Calculated properties

formula	symmetry	theory	calculated VBM–CBM gap [eV]
orthorhombic CuAsTe	Pbcn, No. 60	PBEsol	0.0
cubic NaCaTlSn	F-43m, No. 216	HISS	0.4